Formula	Case	Functional	Remark	In IAO charge (ground state) [e]
amorphous Al₂O₃ film on amorphous InGaZnO₄	In atom (bonded to 5 O at 2.04 to 2.43 Å; 3.5 Å from the defect's centre; 0.5 Å into the amorphous InGaZnO4 from the interface) at an O vacancy with added S (charge +6; 0.9 Å into the amorphous InGaZnO4 from the interface) in a stack	HSE06 hybrid DFT	one small model of the interface; includes a wider rearrangement of the stack; an unsure alignment; atoms move off their sites	1.26